First-principles data

crystal	system	theory	length of the new B-N bond in the product [Å]
(0001) face of β-Si3N4 bearing 6.0 NH2 and 6.0 NH per 100 Å²	reaction N-H* + B(OEt)3 → N-B(OEt)2* + EtOH (first ligand exchange), 1.50 nm² surface cell	r2SCAN+rVV10	1.42